DFT results

pristine wurtzite ZnO(10-10), surface Zn atom (bonded to 3 O, and to F of the adsorbate; level with the adsorbate-free surface's top heavy atom) beside reacted ClF3 (split into ClF2 (on O and Zn) and F (on Zn)), surface concentration Γ = 0.75 nm⁻² by HSE06 ΔSCF on r2SCAN+rVV10 geometries (remark: its lab check passed, but had no case like this; its calibration, in a metal, may not carry over; other products may be lower) -> BE(Zn 2p3/2) relative to E_vac of the surface prior to adsorption (single-line experimental calibration) 1026.35 eV
amorphous indium-gallium oxide (2:1 In:Ga), O atom (bonded to 2 In and 1 Ga; to 3 In and 1 Ga without the defect; 2.70 Å from the defect) at an O vacancy (charge +2; the missing O was bonded to 1 In and 2 Ga; nearest metals Ga at 2.1 Å, Ga at 2.2 Å, In at 2.3 Å, Ga at 3.2 Å and In at 3.5 Å) by DFT-r2SCAN (remark: not checked against measurements; a learned potential made the glass; without the cell's charged background, about 0.2 eV higher per unit of positive charge; with the core hole its sign may differ) -> O 1s binding energy shift without final-state effects, relative to the O average in the defect-free film 0.19 eV, O 1s binding energy shift in the initial-state approximation, relative to the same atom without the defect 0.29 eV
Pca2₁ HfO2 with an uncompensated oxygen-vacancy concentration of 1.56% of the O sublattice, (001) film strained 0% biaxially, Hf32O63 model cell, O migrating across the cation planes during uniform switching via Pbcm by HSE06 on r2SCAN+rVV10 geometries (remark: not checked against measurements) -> ΔEsw (switching barrier) 193.4 meV per formula unit
carbon [Fd-3m, no. 227], O(C)–Sn(C), charge -1, spin 1/2, about C1 symmetry, nucleus: Sn with 1 O at 1.84 Å and 7 C at 1.92 to 2.56 Å, part of the defect, 2.52 Å from the atom with the most spin by DD-PBE0 on HSE06 geometries -> local spin population from Voronoi analysis 0.005 electrons
isolated Sr atom on defective free-standing ML 1H-NbS2 (one V_S, upper S sublayer) by RPBE on rev-vdW-DF2 geometries (remark: the same calculation in r2SCAN+rVV10 missed its lab check) -> saddle-point energy for passing through, measured from the free-atom limit 1.03 eV, transition-state energy for passing through the sheet, relative to an adatom on the pristine sheet 5.51 eV
single interstitial Mo atom in a-TiO2, total charge +6, sample mean over the set of cells by DFT-r2SCAN (remark: not checked against measurements; a learned potential made the glass; a saddle is unconfirmed; a lower path may be missing) -> energy barrier to migrate 10 Å from the most stable site 4.22 eV
oxygen-vacancy–nitrogen complex near the interface of an amorphous Al2O3 film on amorphous InGaZnO4, 5.1 Å from interface 2 on the amorphous Al2O3 side by TASK (remark: one site in one model; the glass itself may hold the carrier; the defect moves or rebonds away from this site; a nearby site is lower; a lower state of another sort isn't counted; includes a wider rearrangement of the stack; an unsure charge correction; the same calculation in HSE06 missed its lab check) -> thermodynamic charge-state transition energy (+5/+4) measured from the valence band top of amorphous InGaZnO4 0.61 eV
elementary step CF3C(O)CO* + * → CF3CO* + CO* on Ir(100) by rev-vdW-DF2 (remark: not checked against measurements) -> reaction energy with each species adsorbed separately -1.57 eV
otherwise H-covered Si(001)-2×1, band of the bend of SiH bonded to three Si (2 modes per cell) at the reacting site after the step Si2H6(g) → Si2H5* + H* (at the two atoms of one dimer (bare Si and bare Si)), 2.4 nm² cell by r2SCAN+rVV10 (remark: not checked against measurements; the product may have lower forms) -> infrared band strength per cell for out-of-plane polarisation 0.5 km/mol
undercoordinated In with one dangling bond, two bonds to As and one to O near the interface of HfO2-capped, In-terminated InAs(001), 0.3 Å into the InAs from interface 1, the upper cation-terminated (001) face of InAs against HfO2, total charge 0, reaction: among the atoms of In• + HF, a step that breaks As-In and F-H and forms As-H by LC-ωPBE (remark: one path at one site in one model; not checked against measurements) -> energy of the final state with respect to the neutral dangling bond plus free HF -0.69 eV
amorphous In-Ga-Zn oxide (In:Ga:Zn = 4:1:1), O atom (bonded to 2 In and 1 Zn; 2.99 Å from the defect) at an O vacancy (charge +2; the missing O was bonded to 2 In and 1 Ga; nearest metals In at 2.0 Å, Ga at 2.1 Å, In at 2.7 Å, Zn at 3.1 Å and Ga at 3.1 Å) by DFT-r2SCAN (remark: not checked against measurements; a learned potential made the glass; without the cell's charged background, about 0.2 eV higher per unit of positive charge; with the core hole its sign may differ) -> O 1s binding energy shift without final-state effects, relative to the O average in the defect-free film -0.22 eV, O 1s binding energy shift in the initial-state approximation, relative to the same atom without the defect -0.07 eV
conversion of [Ge(HPO4)(OH)3]⁻ and H3PO4 into [Ge(H2PO4)2(OH)3]⁻ in water, ligand, in any protonation state: phosphate by LC-ωPBE-D3(BJ)/SMD//B3LYP-D4 with no outer waters (remark: not checked against measurements, and ωB97M-V/SMD's mean absolute error on binding constants is 9.3 log units) -> base-10 logarithm of the equilibrium constant at 25 °C 2.7
clean RuO2(110), ordered monolayer of the phosphonic acid C18H39O3P (R-PO(OH)2 → RPO3H* + H*, R = octadecyl, H* on a surface anion), molecular coverage 3.4 nm⁻², 2 per periodic cell by BEEF-vdW on rev-vdW-DF2 geometries (remark: this kind of calculation missed its lab check; r2SCAN+rVV10's magnetism here may be an artefact; such changes were mostly too negative; a proton has passed between the heads, so the equation gives their average form; without spin, though the layer may be magnetic) -> ΔΦ -0.44 eV
amorphous indium-zinc oxide (1:3 In:Zn), O atom (bonded to 4 Zn; 2.41 Å from the defect) at interstitial H (charge +1; as a hydroxyl; nearest metals Zn at 2.4 Å, Zn at 2.4 Å, Zn at 2.6 Å, Zn at 2.6 Å and In at 2.6 Å) by LAK on r2SCAN geometries (remark: such values missed their lab check; a learned potential made the glass) -> nuclear quadrupole coupling constant C_Q of ¹⁷O -1.77 MHz
clean (110) surface of Ta, reaction SiH3* → SiH2* + H* (further dissociation; following SiH4 → SiH3* + H*; the grafted Si is bonded to three Ta of the surface), periodic surface cell, 1.23 nm² by r2SCAN+rVV10 -> ZPVE correction to the activation barrier -0.05 eV, zero-point correction to ΔE_rxn -0.02 eV
monoclinic zirconium dioxide [P21/c, no. 14], Y(Zr) defect, net magnetization 1 μB (q = 0), 0 μB (q = -1) by DFT-HSE06 (remark: the same atoms are lower as another defect; the host also self-traps holes; from an extrapolated curve; such barriers missed their lab check, and real ones can be far lower) -> classical h⁺ capture barrier (CCD curve crossing, q_initial = -1) 0.07 eV, Marcus barrier height for hole trapping at the defect with charge -1 0.09 eV
bare Pd(111), surface Pd atom (bonded to 9 Pd, and to F of the adsorbate; level with the adsorbate-free surface's top heavy atom; one of 8 alike) beside reacted ClF3 (split into Cl (on Pd) and 3 × F (on Pd)), coverage 0.95 per nm² by PBEsol ΔSCF on r2SCAN+rVV10 geometries (remark: its lab check passed, but had no case like this; other products may be lower) -> Pd 3d5/2 binding energy (referenced to the Fermi level, calibrated to one measured line) 334.82 eV, Pd 3d5/2 binding energy shift relative to the substrate peak -0.27 eV
amorphous indium-zinc oxide (1:2 In:Zn), O atom (neighbours Zn at 1.95 Å (which has 4 O), Zn at 2.03 Å (4 O), Zn at 2.06 Å (4 O), In at 2.18 Å (6 O)), non-defective cell, melt-quench realization 6, spectrum broadened by 1 eV, photon energies calibrated using the experimental ZnO peak by r2SCAN with a full core hole (remark: not checked against measurements; a learned potential made the glass) -> O K-edge σ_abs at peak 1 of 3 1.20 Mb, σ_peak (O K-edge, 2nd of 3 peaks) 0.86 Mb, absolute height of the 3rd of 3 oxygen K-edge absorption peaks 0.37 Mb
aluminum arsenide, Si(Al)–H(i), charge 0, C3v symmetry, local vibrational mode: the highest of 2, mainly a stretch of Si-H by DFT-r2SCAN (remark: the neighbours' giving way would lower it by roughly 3%) -> ν_anh(0→1) of the uncoupled mode 1705 cm^-1, anharmonic first-overtone frequency 3324 cm^-1, anharmonic fundamental ν01 after H → D isotopic substitution 1240 cm^-1, hydrogen-to-deuterium ratio of anharmonic vibrational wavenumbers 1.375, relative anharmonic correction to the harmonic frequency -5.0 %
aqueous cleavage of the Si-N bond of Si(SiH3)3-NHSiH3 (a cluster model of silicon-rich nitride) by water, microsolvated by 3 additional waters, in pure water, associative channel by LC-ωPBE-D3(BJ)/SMD//B3LYP-D4 (remark: this method missed its lab check; the change with temperature is unreliable; ωB97M-V's Si-N barriers are far below those from measured etch rates) -> log10(k_Eyring/s⁻¹) per bond at 80 °C in pure water -4.2, log10(k_Eyring/s⁻¹) per bond at 160 °C in pure water -2.7
GaF3(01-12) at its fivefold site, ligand transfer F* + BCl3 → Cl* + BFCl2, which hands Cl to a top Ga atom (originally bonded to 5 F), 2.01 nm² cell by ωB97M-V//r2SCAN+rVV10 (remark: not checked against measurements) -> energy of the deepest well located, relative to the separated reactants -2.06 eV
the reaction Rh(CH2CHCHCH2)(Cp)* → Rh(CH2CHCHCH2)* + (Cp)* on Rh(100) by RPBE//rev-vdW-DF2 (remark: it probably has a faster way to split) -> transition-state energy referenced to the vapour-phase reactant -0.79 eV
tetragonal (P42/nmc) phase of ZrO2 doped with Al on 12.5% of cation sites, with 3.12% of the O sites vacant for charge compensation, polar-phase (001) in-plane lattice, ε∥ = 0%, this phase in its lowest-energy epitaxial orientation, single quasirandom Zr28Al4O62 supercell by r2SCAN+rVV10 (remark: the tetragonal cell is distorted, and is tetragonal only on average) -> mean Z* of Al 3.18 e, mean Z* of Zr 5.27 e, mean Z* of O -2.58 e
glassy In2O3, In atom (neighbours O at 2.10, 2.11, 2.12 and 2.16 Å; H at 1.99 Å; nearest metal In at 3.09 Å; 1.99 Å from the defect) at an O vacancy holding two H (charge 0; as two H on metals; the missing O was bonded to 4 In; nearest metals In at 2.0 Å, In at 2.2 Å, In at 2.3 Å, In at 2.4 Å and In at 3.3 Å) by HSE06 ΔSCF on r2SCAN geometries (remark: not checked against measurements; a learned potential made the glass) -> In 3d binding energy relative to the average for indium in the defect-free film 0.29 eV